a-HfO2 with 6.7 surface OH sites per nm², band of the O-H stretch of hydrogen-bonded OH bonded to Hf (one mode per cell), cell covering 1.2 square nanometres by rev-vdW-DF2 (remark: not checked against measurements; one small patch, and a learned potential made the glass) => IR intensity per cell with the field normal to the surface 35 km/mol
the gas-phase dissociative electron attachment e⁻ + Zn(iBu) → Zn + iBu⁻ by B2GP-PLYP-D3(BJ)//ωB97X-D3(BJ) (remark: not checked against measurements) => 0 K thermochemical limit for the reaction 0.54 eV